Cu₃TaS₄(100) [P-43m] with a CaO(100) [Fm-3m] overlayer
functional: r2SCAN+rVV10
d_min (film–substrate): 1.84 angstrom

InSb(100) [F-43m]/Si₂CN₄(100) [Aea2] junction
functional: r2SCAN+rVV10 with HSE06 band edges
valence band lineup (InSb measured from Si₂CN₄): 2.18 eV
conduction band lineup (InSb measured from Si₂CN₄): -3.37 eV

ZnS(110) [F-43m]/Cu₃NbS₄(110) [P-43m] junction
functional: r2SCAN+rVV10 with HSE06 band edges
valence band lineup (ZnS measured from Cu₃NbS₄): -0.803 eV
conduction band lineup (ZnS measured from Cu₃NbS₄): 0.0229 eV

1L MoTe₂/Bi(01-12)
functional: r2SCAN+rVV10 with HSE06 band edges
remark: this method failed a lab check: a barrier's change between two contacts, against spectra
Ec − EF at the interface: 0.489 eV
EF − Ev at the interface: 0.887 eV

Pt(001) on GeO₂(110) (rutile structure)
functional: r2SCAN+rVV10 with HSE06 band edges
Ec − EF at the interface: 1.02 eV

Zn₅Si₂O₈(O₂) (space group C222₁)
functional: r2SCAN
crystal density: 4.30 g/cm^3
energy relative to competing phases: 109 meV/atom
crystal binding energy relative to isolated atoms: 4.60 eV/atom

D023 HfAl3 (space group I4/mmm)
functional: r2SCAN
average volume per atom: 16.9 Å^3/atom

P63/mmc V2GaC(0001) on P63/m Si3N4(0001), fit 2
functional: r2SCAN+rVV10
d_min (film–substrate): 2.08 angstrom
interface dipole potential: 0.308 eV

SiC₂N₄(110) [Pn-3m] with an AlP(110) [F-43m] overlayer
functional: r2SCAN+rVV10
work per unit area to separate the interface into two free surfaces: 0.454 J m-2
d_min (film–substrate): 1.86 angstrom
interface dipole potential: 0.627 eV

InAs/In₀.₇₅Al₀.₂₅As₀.₁₂₅P₀.₈₇₅ interface, strained to In₀.₇₅Al₀.₂₅As (001)
functional: HSE06 with spin–orbit coupling
conduction band lineup (In₀.₇₅Al₀.₂₅As₀.₁₂₅P₀.₈₇₅ measured from InAs): 0.734 eV
valence band lineup (InAs measured from In₀.₇₅Al₀.₂₅As₀.₁₂₅P₀.₈₇₅): 0.410 eV
calculated band gap of InAs: 0.316 eV
calculated band gap of In₀.₇₅Al₀.₂₅As₀.₁₂₅P₀.₈₇₅: 1.46 eV

Ba₂SnO₄(001) [I4/mmm] with a BaZrO₃(100) [Pm-3m] overlayer
functional: r2SCAN+rVV10
work per unit area to separate the interface into two free surfaces: 2.64 J m-2
d_min (film–substrate): 2.11 angstrom
interface dipole potential: 1.64 eV

P63mc CdBr2(0001) [4H polytype] on R-3m RbYS2(0001)
functional: r2SCAN+rVV10
work per unit area to separate the interface into two free surfaces: 0.212 J m-2
d_min (film–substrate): 3.65 angstrom
interface dipole potential: 2.14 eV